First-principles data

With RPBE//rev-vdW-DF2, we obtain for AlH₂(ads) → AlH(ads) + H(ads) on Al/Cu-terminated η2-CuAl(001) in the b < c < a axis setting an activation barrier relative to the adsorbed reactant of 0.52 eV.
With HSE06 ΔSCF on r2SCAN geometries, we obtain for a Hf-on-La substitution next to a H interstitial in hexagonal La₂O₃ (charge +2, on the O site with 4 La at 2.37 to 2.45 Å, atom: O with 1 H at 0.99 Å, 5 La at 2.53 to 2.96 Å and 2 O at 2.64 to 2.88 Å, 1.0 Å from the defect) (remark: such values missed their lab check) an O 1s BE shift referenced to the same crystallographic site in the pristine host of 2.43 eV and a ΔEB(O 1s) relative to the perfect-crystal O site average of 2.17 eV.
Calculations on the gas-phase protolysis MoCl5 + CH3CH2OH → Mo(CH3CH2O)Cl4 + HCl with ωB97M-V//ωB97X-D3(BJ) (remark: this method missed its lab check on activation energies) yield an activation enthalpy at 298 K relative to the separated reactants on the doublet surface of -6.3 kJ mol⁻¹.
With HSE06 on r2SCAN geometries, we obtain for a Ga atom (bonded to 4 O at 1.84 to 1.86 Å) (the lower in coupling of 2 such) in amorphous GaZnO_x (Ga/Zn = 2/1) (defect-free, quenched sample 3) (remark: such values missed their lab check; a learned potential made the glass) a ⁷¹Ga QCC (C_Q) of 5.6 MHz.
With rev-vdW-DF2, we obtain for an ordered monolayer of the phosphonic acid C12H27O3P (R-PO(OH)2 → RPO3* + H2, R = dodecyl) on unmodified iridium (111) (4.49 molecules per nm², 2 per cell) (remark: this kind of calculation missed its lab check; such tilts were far too large) a mean tilt angle θ of the tails relative to the surface normal of 39.5 degrees.
Calculations on an ordered alloy formed by replacing 1 out of every 8 P atoms with As in InP (F-43m) (neutral In8P7As cell of symmetry F-43m, in shear on (111) along [11-2], other stresses relaxed) with r²SCAN yield an interatomic distance of the most elongated In-As neighbor pair at 38.5% applied shear strain of 2.706 Å, an interatomic distance of the most elongated In-As neighbor pair at 42% applied shear strain of 2.727 Å and an interatomic distance of the most elongated In-As neighbor pair at 45.5% applied shear strain of 2.769 Å.
With RPBE on r2SCAN geometries, we obtain for an Al-on-Hf substitution in HfC (Fm-3m) (rich limits set by the pure elements or spontaneous vacancies, ignoring other compounds) (remark: not checked against measurements) a dissolution energy of Al from bulk Al (Hf-rich) of 3.03 eV and a dissolution energy of Al from bulk Al (C-rich) of 1.91 eV.
Calculations on the reaction Si-H + NH3 → Si-NH2 + H2 of one molecule with one Si-H bond in hydrogenated amorphous silicon, with 10% H (modelled as H12Si108) (at one 1.5 Å bond picked as typical, with the attacked Si bonded to H at 1.50, Si at 2.33, Si at 2.35 and Si at 2.48 Å, and the leaving H to 1 Si, in the product) with r2SCAN+rVV10 (remark: a learned potential made the glass) yield a distance of the molecule's nitrogen atom from the attacked silicon atom of 1.73 Å.
With HSE, we obtain for Sn on Ge's site next to a vacancy of Si in zinc-blende SiGe (F-43m) (an ordered alloy, charge 0, spin 1, about C3v symmetry, nucleus: Si with 3 Ge at 2.39 to 2.44 Å and 1 Sn at 2.70 Å, 4.31 Å from the atom with the most spin, mean of 3 alike) (remark: the ground state is unsure; probably depends on the cell's size) a ∫(ρ↑ − ρ↓) dV over the atom's Voronoi cell of 0.066 electrons, a s contribution to the site's PAW-sphere spin magnetisation of 0.006 electrons and a p-projected spin magnetization within the atom's PAW sphere of 0.027 electrons.
Calculations on an O atom (bonded to 1 In and 2 Ga; to 1 In, 2 Ga and 1 Zn without the defect; 3.29 Å from the defect) at an O vacancy with one H 2.3 Å away (charge +1; as H on metal; the missing O was bonded to 1 In, 1 Ga and 1 Zn; the metals nearest to the vacant site are In at 2.1 Å, Zn at 2.4 Å, Ga at 3.3 Å, In at 3.5 Å and Zn at 3.7 Å) in amorphous InGaZnO4 of low density (5.24 g/cm³) with r²SCAN (remark: such values missed their lab check; a learned potential made the glass; includes a lasting rearrangement of the glass) yield a nuclear quadrupole coupling constant C_Q of ¹⁷O of 4.08 MHz and a η (EFG) of 0.50.
With r2SCAN ΔSCF on r2SCAN+rVV10 geometries, we obtain for a C atom (in a molecule with no bond to the surface; bonded to 3 H and C) of intact adsorbed HNEtMe on α-cristobalite SiO₂ (101) with silanol number αOH = 4.9 nm⁻² (single silanols) (coverage 0.61 per nm²) (remark: its lab check passed, but had no case like this; at best metastable, as a reacted form is lower) a C 1s binding energy (referenced to the vacuum level of the adsorbate-free surface, calibrated to one measured line) of 290.35 eV.
Calculations on Na on Mg's site next to a vacancy of Mg in MgO (Fm-3m) (charge +1, spin 2, about C2v symmetry, nucleus: O with 5 Mg at 2.06 to 2.09 Å, 3.04 Å from the atom with the most spin, mean of 2 alike) with HSE yield a ¹⁷O Fermi contact term of -5.38 MHz, an anisotropic part b of the ¹⁷O hyperfine interaction (A∥ = a_iso + 2b) of -5.50 MHz, a ¹⁷O CQ of -1.85 MHz, a quadrupole asymmetry parameter of 0.05, a ∫(ρ↑ − ρ↓) dV over the atom's Voronoi cell of 0.182 electrons and a s contribution to the site's PAW-sphere spin magnetisation of 0.004 electrons.